Calculated properties

At the ωB97M(2)//PBE0-D3(BJ) level, the gas-phase reaction InH2(NHMe) → InH2 + NHMe (remark: not checked against measurements) shows a DH_298 (bond dissociation enthalpy) of 299.2 kJ/mol.
According to ωB97M-V/C-PCM//B3LYP-D4, Si-C cleavage by HF(aq) in Si(CH2SiH3)2(OH)-CH2SiH3 (cluster model for SiC or SiCO) (with 3 extra explicit water molecules and 1 M etchant, via an associative route other than the lowest route identified) (remark: this method missed its lab check) has a ΔG‡ at 25 °C (maximum rise in G from the reactants or any prior minimum) of 171.5 kJ/mol.